According to r2SCANh, NbBi3O7 (P-1) has a calculated band gap of 3.49 eV. At the r²SCAN level, calcium ferrate(IV) (CaFeO3) (P21/m) shows a calculated band gap of 0.79 eV.